{"compound": "wurtzite aluminum nitride", "space_group": "P6₃mc", "system": "neutral H at an interstitial site, 48-atom simulation cell", "method": "HSE06@PBE", "theoretical largest spacing between adjacent energy levels near the Fermi level [eV]": 3.873, "theoretical energy gap between occupied and unoccupied states [eV]": 1.190, "total spin moment per cell [μ_B]": 1, "maximum atom-resolved spin moment [μ_B]": 0.133, "observed": "undoped AlN (2H, P63mc): band gap 6.2 eV (direct)"}
{"compound": "Cd5ZnSSe5", "space_group": "Cm", "system": "Au substituting for Cd (site 1 of 5), 10% Au", "method": "HSEsol", "theoretical largest spacing between adjacent energy levels near the Fermi level [eV]": 0.884, "theoretical energy gap between occupied and unoccupied states [eV]": 0.000}
{"compound": "ordered Ge₁.₅Si₁.₅N₄", "space_group": "P6̄", "method": "HSEsol", "theoretical largest spacing between adjacent energy levels near the Fermi level [eV]": 4.508, "theoretical energy gap between occupied and unoccupied states [eV]": 4.508}
{"compound": "Ba3Zr2O7", "space_group": "I4/mmm", "method": "PBE0", "theoretical largest spacing between adjacent energy levels near the Fermi level [eV]": 5.453, "theoretical energy gap between occupied and unoccupied states [eV]": 5.453}
{"compound": "cubic antiperovskite Na₃OCl", "method": "mBJ", "theoretical largest spacing between adjacent energy levels near the Fermi level [eV]": 4.935, "theoretical energy gap between occupied and unoccupied states [eV]": 4.935}
{"compound": "strontium tungstate", "space_group": "C2/c", "method": "PBE0@PBE", "theoretical largest spacing between adjacent energy levels near the Fermi level [eV]": 6.962, "theoretical energy gap between occupied and unoccupied states [eV]": 6.962}
{"compound": "Na5AuO2S", "space_group": "P4/mmm", "system": "Pb substituting for Au, 1 in 4", "method": "DFT-PBE", "theoretical largest spacing between adjacent energy levels near the Fermi level [eV]": 1.091, "theoretical energy gap between occupied and unoccupied states [eV]": 0.396}
{"compound": "zincblende silver(I) iodide", "system": "Na-for-Ag substitution, 1/16 substitution", "method": "HSE06@PBE", "theoretical largest spacing between adjacent energy levels near the Fermi level [eV]": 2.567, "theoretical energy gap between occupied and unoccupied states [eV]": 2.567, "observed": "undoped AgI (zincblende, F-43m): band gap 2.8 eV"}
{"compound": "wurtzite gallium(III) arsenide", "space_group": "P6₃mc", "system": "neutral H at an interstitial site, 36-atom simulation cell", "method": "DFT-PBEsol", "theoretical largest spacing between adjacent energy levels near the Fermi level [eV]": 0.392, "theoretical energy gap between occupied and unoccupied states [eV]": 0.000, "observed": "undoped GaAs (phase not stated): band gap 1.43 eV (E0 gap)"}
{"compound": "CuZn2InSe4", "space_group": "I-42m", "system": "neutral Zn vacancy, 32-atom cell", "method": "DFT-PBEsol", "theoretical largest spacing between adjacent energy levels near the Fermi level [eV]": 0.480, "theoretical energy gap between occupied and unoccupied states [eV]": 0.000}
{"compound": "ordered ZnS₀.₅Se₀.₅", "space_group": "R3m", "system": "neutral Zn vacancy (next to 4 S), 32-atom simulation cell", "method": "PBE0", "remark": "doubtful: the moment doesn't fit the electron count, so bands are partly filled on this k-mesh", "theoretical largest spacing between adjacent energy levels near the Fermi level [eV]": 2.479, "theoretical energy gap between occupied and unoccupied states [eV]": 0.000, "total spin moment per cell [μ_B]": 0.750, "maximum atom-resolved spin moment [μ_B]": 0.234}
{"compound": "ordered Zr₀.₇₅Hf₀.₂₅O₂", "space_group": "Pmm2", "system": "neutral O vacancy (site 3 of 6), 24-atom simulation cell", "method": "HSE06@PBE", "theoretical largest spacing between adjacent energy levels near the Fermi level [eV]": 3.593, "theoretical energy gap between occupied and unoccupied states [eV]": 1.870}
{"compound": "W₃Se₅S", "system": "Sb-for-Se substitution (site 2 of 3) in a sheet, 1/20 substitution", "method": "DFT-PBEsol", "theoretical largest spacing between adjacent energy levels near the Fermi level [eV]": 1.506, "theoretical energy gap between occupied and unoccupied states [eV]": 0.000}
{"compound": "ordered InGa₀.₅Al₀.₅S₃", "space_group": "R3", "system": "Sc-for-In substitution (site 1 of 2), 1/6 substitution", "method": "PBE0", "remark": "doubtful", "theoretical largest spacing between adjacent energy levels near the Fermi level [eV]": 3.044, "theoretical energy gap between occupied and unoccupied states [eV]": 3.044}
{"compound": "Hf2ZrTiO8", "space_group": "I-42m", "system": "neutral O vacancy (3-fold site), 24-atom cell", "method": "mBJ", "theoretical largest spacing between adjacent energy levels near the Fermi level [eV]": 2.538, "theoretical energy gap between occupied and unoccupied states [eV]": 1.251}
{"compound": "ordered Ba₀.₂₅Sr₀.₇₅F₂", "space_group": "R3̄m", "method": "hybrid DFT (HSE06)", "theoretical largest spacing between adjacent energy levels near the Fermi level [eV]": 8.949, "theoretical energy gap between occupied and unoccupied states [eV]": 8.949}